When tetragonal Rb2LiAuH6 (space group I4/mmm, no. 139) (-1% strain applied along the [100] axis) is calculated with PBEsol (remark: doubtful), the directional harmonic mean hole mass ⟨1/m_h*⟩⁻¹ is 0.761 m₀.
We ran r2SCAN+D3(BJ) on triclinic C4H8N10O8 (space group P-1, no. 2) ((010) in-plane biaxial strain of -0.8%) (remark: doubtful) and found that its directional harmonic mean hole mass ⟨1/m_h*⟩⁻¹ is 6.016 m₀.
We ran r2SCAN on Tl2MgBr2Cl2 (space group I4/mmm) and found that its directional harmonic mean hole mass ⟨1/m_h*⟩⁻¹ is 0.841 m₀.
We ran r2SCAN+D3(BJ) on Al6Se5S (space group P3m1) and found that its directional harmonic mean hole mass ⟨1/m_h*⟩⁻¹ is 0.530 m₀.